DFT results

ScWMn₄ (space group F-43m, No. 216); r²SCAN; plasma frequency: 1.82 eV; rms Fermi velocity: 1.42 ×10⁵ m/s; resistivity times mean free path: 22.6 ×10⁻¹⁶ Ω m²
CaLaMg₂Ni (space group P4/mmm, No. 123); r²SCAN; plasma frequency: 3.42 eV; rms Fermi velocity: 4.99 ×10⁵ m/s; resistivity times mean free path: 21.8 ×10⁻¹⁶ Ω m²; lowest plasma frequency: 2.90 eV; highest plasma frequency: 4.27 eV; resistivity times mean free path along best axis: 14.2 ×10⁻¹⁶ Ω m²
La₅In (space group P-62m, No. 189); r²SCAN; plasma frequency: 2.55 eV; rms Fermi velocity: 2.35 ×10⁵ m/s; resistivity times mean free path: 20.1 ×10⁻¹⁶ Ω m²; lowest plasma frequency: 2.47 eV; highest plasma frequency: 2.71 eV; resistivity times mean free path along best axis: 18.6 ×10⁻¹⁶ Ω m²
Pd₇As (space group Fm-3m, No. 225); r²SCAN; plasma frequency: 3.30 eV; rms Fermi velocity: 2.20 ×10⁵ m/s; resistivity times mean free path: 11.2 ×10⁻¹⁶ Ω m²; spin polarisation of current: -24 %
CaNi₂In₃ (space group Cmcm, No. 63); r²SCAN; plasma frequency: 3.97 eV; rms Fermi velocity: 5.16 ×10⁵ m/s; resistivity times mean free path: 17.5 ×10⁻¹⁶ Ω m²; lowest plasma frequency: 3.03 eV; highest plasma frequency: 4.50 eV; resistivity times mean free path along best axis: 14.7 ×10⁻¹⁶ Ω m²
Pt₂CuSi₄ (space group R-3m, No. 166); r²SCAN; plasma frequency: 5.86 eV; rms Fermi velocity: 7.96 ×10⁵ m/s; resistivity times mean free path: 12.3 ×10⁻¹⁶ Ω m²; lowest plasma frequency: 4.27 eV; highest plasma frequency: 6.51 eV; resistivity times mean free path along best axis: 10.2 ×10⁻¹⁶ Ω m²
TiTa2NbB4 (space group Pmm2); r²SCAN; plasma frequency: 3.96 eV; rms Fermi velocity: 5.36 ×10⁵ m/s; resistivity times mean free path: 17.7 ×10⁻¹⁶ Ω m²; lowest plasma frequency: 3.34 eV; highest plasma frequency: 4.78 eV; resistivity times mean free path along best axis: 12.8 ×10⁻¹⁶ Ω m²
Ti₄VN₅ (space group C2/m, No. 12); r²SCAN; plasma frequency: 3.06 eV; rms Fermi velocity: 3.16 ×10⁵ m/s; resistivity times mean free path: 18.1 ×10⁻¹⁶ Ω m²; lowest plasma frequency: 2.68 eV; highest plasma frequency: 3.41 eV; resistivity times mean free path along best axis: 15.2 ×10⁻¹⁶ Ω m²